DFT results

- Ba₂ZnAl (Imm2): r²SCAN (remark: doubtful: the k-mesh, or the interpolation on it, may be too coarse) shortest Zn–neighbor distance in the first coordination shell 2.565 Å, distance from Zn to its farthest first-shell neighbor 2.565 Å